Simulation summary

[r2SCAN+rVV10 with HSE06 band edges] 2D heterostructure BiTeBr/MoTe2 (remark: unreliable, as it has next to no gap; this method failed a lab check: barrier for holes): valence band offset ΔE_v (positive if lower in BiTeBr) = 1.745 eV
[r2SCAN+rVV10 with HSE06 band edges] 2D heterostructure SnS/BiITe (remark: this method failed a lab check: barrier for holes): valence band offset ΔE_v (positive if lower in SnS) = -0.588 eV
[r2SCAN+rVV10 with HSE06 band edges] 2D heterostructure BiBrTe/MoTeSe (remark: this method failed a lab check: barrier for holes): valence band offset ΔE_v (positive if lower in BiBrTe) = 0.093 eV
[r2SCAN+rVV10 with HSE06 band edges] 2D heterostructure PbBi2Te4/BiTeBr (remark: unreliable, as it has next to no gap; this method failed a lab check: barrier for holes): valence band offset ΔE_v (positive if lower in PbBi2Te4) = -1.330 eV
[r2SCAN+rVV10 with HSE06 band edges] 2D heterostructure PbBi2Te4/WS2 (remark: this method failed a lab check: barrier for holes): valence band offset ΔE_v (positive if lower in PbBi2Te4) = -0.303 eV
[r2SCAN+rVV10 with HSE06 band edges] PbFI on In2Se3-oct (remark: this method failed a lab check: barrier for holes): valence band offset ΔE_v (positive if lower in PbFI) = 0.025 eV
[r2SCAN+rVV10 with HSE06 band edges] 2D heterostructure BiBrTe/GaSe (remark: this method failed a lab check: barrier for holes): valence band offset ΔE_v (positive if lower in BiBrTe) = -0.507 eV
[r2SCAN+rVV10 with HSE06 band edges] 2D heterostructure Bi2Te2S/Cu2WS4 (remark: this method failed a lab check: barrier for holes): valence band offset ΔE_v (positive if lower in Bi2Te2S) = -0.732 eV
[r2SCAN+rVV10 with HSE06 band edges] antimonene on BiClTe (remark: this method failed a lab check: barrier for holes): valence band offset ΔE_v (positive if lower in antimonene) = -0.989 eV
[r2SCAN+rVV10 with HSE06 band edges] 2D heterostructure W0.5Mo0.5Se2/BiITe (remark: this method failed a lab check: barrier for holes): valence band offset ΔE_v (positive if lower in W0.5Mo0.5Se2) = -0.269 eV